{"formula": "CoIr2", "sg": "P-3m1", "xc": "optB86b-vdW", "V/N [A^3/atom]": 13.3}